Calculated properties

| crystal | symmetry | case | method | remark | result |
|---|---|---|---|---|---|
| monoclinic CaZn2PBr3 | Pm, No. 6 | - | optB86b-vdW | - | mean atomic volume 27.1 Å^3/atom |
| orthorhombic Ni5Al3 | Cmmm, No. 65 | biaxially strained by -1% in the (100) plane | HSE06 | without LO-TO splitting | highest phonon wavenumber at q = 0 (without LO–TO splitting) 408 cm⁻¹ |